(110) surface of tungsten, initially bare, with 1.2 fluorine atoms added per square nanometer, recoil ejection of WF from the surface, kick along the outward normal to the group WF as a whole with ligands that it shared with its neighbours, which has 10 W-W and 1 F-W bonds to the surface and whose W lies 1.62 Å below the highest atom, 0.85 nm² cell at 0 K, one trajectory after a recoil of 11.43 eV / r2SCAN molecular dynamics / magnetic moment within the WF's atomic spheres (at 173.58 fs) 3.71 μB / magnetic moment within the WF's atomic spheres (at 229.16 fs) 3.89 μB